{"compound": "InAl3N2P2", "space_group": "P3m1, #156", "method": "HSE", "incompressibility [GPa]": 112}
{"compound": "SrCaAuAg intermetallic", "space_group": "Amm2, #38", "method": "PET-OMAD-S (machine-learned potential)", "incompressibility [GPa]": 39}